Simulation summary

Within PET-OMat-S (machine-learned potential), Pt2Si (diplatinum silicide) (Pnnm, #58) is found to have a formation energy per atom of -0.49 eV atom⁻¹. Experiment gives Pt2Si (I4/mmm) a formation enthalpy of -213.4 kJ/mol, or -0.73719 eV/atom.

Within r²SCAN, TaNbW2O8 (Pm) is found to have a formation energy per atom of -2.37 eV atom⁻¹.